{"formula": "Al3Zr2C4", "sg": "P6_3/mmc, no. 194", "xc": "PET-OMAD-S (machine-learned potential)", "volume [Å³/atom]": 12}